First-principles data

## rhombohedral Hf3RhS6 (R-3), (11-20) slab, film thickness 12.1 Å
TM results
density of states within about 0.2 eV of the Fermi energy: 0.327 states/eV per atom

## tetragonal MgPt2Al (P4/mmm), (110) slab, film thickness 4.1 Å
r²SCAN results
density of states within about 0.2 eV of the Fermi energy: 0.426 states/eV per atom

## NbPtCu, film with its surfaces parallel to the (11-20) planes, t ≈ 9 Å, outermost Cu atoms replaced with Li
r²SCAN results
density of states within about 0.2 eV of the Fermi energy: 0.899 states/eV per atom

## orthorhombic Ba4GaO (Pmn21), (110) slab, film thickness 12.4 Å
LDA results
density of states within about 0.2 eV of the Fermi energy: 0.947 states/eV per atom

## trigonal InBP2 (P3m1)
r²SCAN results
density of states within about 0.2 eV of the Fermi energy: 0.099 states/eV per atom

## Mg2Sc2Zr, film with its surfaces parallel to the (001) planes, about 11 Å thick, orientation given in the ordered crystal's axes, with silver in place of the outermost magnesium
PBEsol results
density of states within about 0.2 eV of the Fermi energy: 0.907 states/eV per atom

## hexagonal Ni2AsSe2 (P63/mmc)
r²SCAN results
density of states within about 0.2 eV of the Fermi energy: 0.450 states/eV per atom

## tetragonal TaRhAl2 (P4/mmm), (110) slab, film thickness 16.5 Å
SOGGA results
density of states within about 0.2 eV of the Fermi energy: 0.457 states/eV per atom

## hexagonal YbCdSn (P-62m), (10-10) slab, film thickness 12.9 Å
r²SCAN results
remark: doubtful
density of states within about 0.2 eV of the Fermi energy: 3.079 states/eV per atom

## tetragonal LaRu2P2 (I4/mmm), (101) slab, film thickness 11.3 Å
LDA results
density of states within about 0.2 eV of the Fermi energy: 0.717 states/eV per atom

## tetragonal Ti3Ni5 (P4/mmm), (110) slab, film thickness 6.5 Å
r2SCAN+rVV10 results
density of states within about 0.2 eV of the Fermi energy: 0.735 states/eV per atom

## tetragonal CaPdAgSi2 (I-4m2)
PBEsol results
density of states within about 0.2 eV of the Fermi energy: 0.444 states/eV per atom
G_Hill: 42.37 GPa
Hill-averaged Young's modulus: 112.1 GPa
elastic constant C11: 160.8 GPa
elastic constant C12: 53.27 GPa
elastic constant C13: 89.35 GPa

## hexagonal V2IrC (P63/mmc), (11-20) slab, film thickness 7.1 Å
HSE06 results
density of states within about 0.2 eV of the Fermi energy: 0.512 states/eV per atom

## trigonal SrAu2AgAl2 (P-3m1)
TM results
density of states within about 0.2 eV of the Fermi energy: 0.365 states/eV per atom

## orthorhombic Hf3Pt2PdZnIn2 (Amm2), (010) slab, film thickness 6.4 Å
r²SCAN results
density of states within about 0.2 eV of the Fermi energy: 0.996 states/eV per atom

## tetragonal Pd4In3Al (P4/mmm), (110) slab, film thickness 11.1 Å
SOGGA results
density of states within about 0.2 eV of the Fermi energy: 0.394 states/eV per atom